Simulation summary

Li$_{2}$V$_{3}$WN$_{6}$ (C2/m) / hybrid DFT (HSE06) / calculated band gap 0.00 eV
CuPdO2 (Pmmm) / hybrid DFT (HSE06) / calculated least direct gap 1.20 eV
Pd$_{4}$B (I4$_{1}$/amd) / DFT (r2SCAN) / colour CIELAB (L*) 82 / colour CIELAB (a*) 0.00 / colour CIELAB (b*) 6 / colour CIELAB (C*) 6
PuZrF7 (P21) / r2SCAN+U / volume 16.9 Å³/atom
C$_{6}$H$_{18}$Mn$_{2}$O$_{16}$ (P$\bar{1}$) / r2SCAN+U+rVV10 / electrons per atom (filled shells, Mn 3d) 5.2 / band centre from the valence band top (filled shells, Mn 3d) -1.91 eV / electrons per atom (filled shells, H 1s) 0.4 / band centre from the valence band top (filled shells, H 1s) -7.73 eV / electrons per atom (filled shells, C 2p) 2.0 / band centre from the valence band top (filled shells, C 2p) -6.37 eV
Ni$_{2}$HfSn (P6$_{3}$/mmc) / DFT (r2SCAN) / states at the Fermi level per eV per atom of its element (Ni 3d) 0.71 / states at the Fermi level per eV per atom of its element (Hf 5d) 0.86 / states at the Fermi level per eV per atom of its element (Sn 5s) 0.013 / states at the Fermi level per eV per atom of its element (Sn 5p) 0.40
DyRhGe (Pnma) / DFT (r2SCAN) (remark: metallic, and in good metals electrons carry most of the heat) / bulk over shear modulus 2.19 / longitudinal sound speed 4.55 km/s / transverse sound speed 2.42 km/s / mean sound speed 2.71 km/s / Debye temperature 304 K / minimum lattice thermal conductivity 0.75 W/(m K)
Ba2MnTiO6 (Fm-3m) / r2SCAN+U / field gradient's asymmetry (Ti) 0.00 / quadrupole coupling size (Ti) 0.054 MHz / highest NQR line (Ti) 0.012 MHz / field gradient Vzz (O) 8.90 ×10²¹ V/m² / field gradient's asymmetry (O) 0.00 / quadrupole coupling size (O) 5.51 MHz